Calculated properties

Task: estimate the r²SCAN+rVV10 result for a Si atom (in C3H9Si; bonded to 3 C, and to N of the surface) of the adsorbed product of the step N-H* + SiMe3(NMe2) → N-SiMe3* + HNMe2 on Si(100)-(2×1), with one NH2 and one H on each dimer, and every NH2 on the same side of the row (coverage 0.85 per nm²) (remark: the product may have lower forms).
Answer: shortest Si–C bond length 1.87 angstrom, longest Si-C bond distance 1.88 angstrom, Si–N bond length to the surface 1.73 angstrom and height h above the top non-H atom of the adsorbate-free slab 1.4 angstrom

Task: estimate the r²SCAN+rVV10 result for a Si atom (bonded to 3 C and Cl) of intact adsorbed SiMe3Cl on clean monoclinic ZrO2(-111) slab (coverage 0.75 × 10¹⁴ cm⁻²) (remark: at best metastable, as a reacted form is lower).
Answer: shortest Si–C bond length 1.85 angstrom, longest Si-C bond distance 1.86 angstrom, internuclear distance of the silicon-chlorine bond 2.13 angstrom and height h above the top non-H atom of the adsorbate-free slab 2.8 angstrom

Task: estimate the r²SCAN+rVV10 result for a surface Si atom (bonded to 3 C, and to O of the adsorbate; 0.1 Å below the adsorbate-free surface's top heavy atom) beside reacted RuO4 (split into ORu (on C and Si) and 3 × OH (with H from the slab, on Si)) on H/4H-SiC(0001) (1 ML, atop Si) (coverage 1.02 × 10¹⁴ cm⁻²) (remark: other products may be lower).
Answer: shortest Si–C bond length 1.85 angstrom, longest Si-C bond distance 1.86 angstrom and surface–adsorbate Si–O bond length 1.70 angstrom

Q: What does r²SCAN+rVV10 give for a Si atom (in C3H9Si; bonded to 3 C, and to O of the surface) of reacted SiMe3(OEt) (split into C3H9Si (on O) and C2H5O (on Mo)) on Mo(110) with half a monolayer of O adsorbed at three-fold hollows in a (2×1) pattern (coverage 0.89 × 10¹⁴ cm⁻²) (remark: other products may be lower)?
A: The shortest Si–C bond length is 1.86 angstrom, the longest Si-C bond distance is 1.87 angstrom, the Si–O bond length to the surface is 1.71 angstrom and the height h above the top non-H atom of the adsorbate-free slab is 2.0 angstrom.